HSE06 on r²SCAN geometries gives a Zn atom (bonded to 5 O; 2.50 Å from the defect) at an O vacancy (charge +2; the missing O was bonded to 2 In and 2 Zn; nearest metals In at 2.0 Å, Zn at 2.5 Å, In at 2.6 Å, Zn at 3.1 Å and Zn at 3.3 Å) in low-density non-crystalline InGaZnO4 (mass density 5.53 g/cm³) (remark: such values missed their lab check; a learned potential made the glass; includes a lasting rearrangement of the glass) a ⁶⁷Zn quadrupole coupling C_Q (eQV_zz/h) of -17.3 MHz.